{"formula": "tetragonal Al4PAs2Sb", "sg": "P-42m, No. 111", "case": "germanium atom occupying a phosphorus lattice site, substitution level 1/4", "xc": "rSCAN", "remark": "doubtful: it includes the strain energy of another functional's geometry", "substitution energy [eV]": 2.0}